Calculated properties

With Eliashberg theory (on r2SCAN's linear response, with PBEsol's spin-orbit correction), we obtain for Pd3Te8 in R-3 a clean-limit coherence length (r2SCAN, with any SOC correction) of 232 nm, a λep⟨(ħω)²⟩ in r²SCAN, including any correction for spin–orbit coupling of 81 meV² and a logarithmic average phonon frequency ω_log in r2SCAN, including any spin-orbit correction of 9.6 meV.
Calculations on Sr2PdHg in Fm-3m (spin-orbit: if heavy) with Eliashberg theory (on r2SCAN's linear response, with PBEsol's spin-orbit correction) yield a clean-limit coherence length (r2SCAN, with any SOC correction) of 5270 nm and a λep⟨(ħω)²⟩ in r²SCAN, including any correction for spin–orbit coupling of 25 meV².
Calculations on Hf2ZnN in #63 with Eliashberg theory (on r2SCAN's linear response, with PBEsol's spin-orbit correction) yield a clean-limit coherence length (r2SCAN, with any SOC correction) of 140 nm, a λep⟨(ħω)²⟩ in r²SCAN, including any correction for spin–orbit coupling of 442 meV² and an ωln of 14.5 meV.
With Eliashberg theory (on r2SCAN's linear response, with PBEsol's spin-orbit correction), we obtain for YAu2Zn3 in P6/mmm a clean-limit coherence length (r2SCAN, with any SOC correction) of 105 nm, a λep⟨(ħω)²⟩ in r²SCAN, including any correction for spin–orbit coupling of 78 meV² and a logarithmic average phonon frequency ω_log in r2SCAN, including any spin-orbit correction of 7.7 meV.
Calculations on HfZr3BN3 in Pm-3m with Eliashberg theory (on r2SCAN's linear response, with PBEsol's spin-orbit correction) yield a clean-limit coherence length (r2SCAN, with any SOC correction) of 124 nm, a λep⟨(ħω)²⟩ in r²SCAN, including any correction for spin–orbit coupling of 1075 meV² and a logarithmic average phonon frequency ω_log in r2SCAN, including any spin-orbit correction of 29.0 meV.
With Eliashberg theory (on r2SCAN's linear response, with PBEsol's spin-orbit correction), we obtain for Hf4NbC4 in I4/m a clean-limit coherence length (r2SCAN, with any SOC correction) of 107 nm and a logarithmic average phonon frequency ω_log in r2SCAN, including any spin-orbit correction of 27.3 meV.
Calculations on CaTaN2 in #166 with Eliashberg theory (on r2SCAN's linear response, with PBEsol's spin-orbit correction) yield a clean-limit coherence length (r2SCAN, with any SOC correction) of 21 nm, a λep⟨(ħω)²⟩ in r²SCAN, including any correction for spin–orbit coupling of 1308 meV² and an ωln of 17.8 meV.
Calculations on NaCl-type thorium mononitride with Eliashberg theory (on r2SCAN's linear response, with PBEsol's spin-orbit correction) yield a clean-limit coherence length (r2SCAN, with any SOC correction) of 67 nm, a λep⟨(ħω)²⟩ in r²SCAN, including any correction for spin–orbit coupling of 567 meV² and an ωln of 20.6 meV.
With Eliashberg theory (on r2SCAN's linear response, with PBEsol's spin-orbit correction), we obtain for Nb8Re in #139 a clean-limit coherence length (r2SCAN, with any SOC correction) of 27 nm, a λep⟨(ħω)²⟩ in r²SCAN, including any correction for spin–orbit coupling of 325 meV² and a logarithmic average phonon frequency ω_log in r2SCAN, including any spin-orbit correction of 13.6 meV.
With Eliashberg theory (on r2SCAN's linear response, with PBEsol's spin-orbit correction), we obtain for Nb6PdPt in Pm-3 a clean-limit coherence length (r2SCAN, with any SOC correction) of 11 nm, a λep⟨(ħω)²⟩ in r²SCAN, including any correction for spin–orbit coupling of 321 meV² and a logarithmic average phonon frequency ω_log in r2SCAN, including any spin-orbit correction of 14.4 meV.
With Eliashberg theory (on r2SCAN's linear response, with PBEsol's spin-orbit correction), we obtain for SnSbTe3 in #160 a clean-limit coherence length (r2SCAN, with any SOC correction) of 123 nm, a λep⟨(ħω)²⟩ in r²SCAN, including any correction for spin–orbit coupling of 54 meV² and a logarithmic average phonon frequency ω_log in r2SCAN, including any spin-orbit correction of 6.4 meV.
With Eliashberg theory (on r2SCAN's linear response, with PBEsol's spin-orbit correction), we obtain for eta-AuSn4 in #68 a clean-limit coherence length (r2SCAN, with any SOC correction) of 194 nm, a λep⟨(ħω)²⟩ in r²SCAN, including any correction for spin–orbit coupling of 66 meV² and a logarithmic average phonon frequency ω_log in r2SCAN, including any spin-orbit correction of 7.1 meV.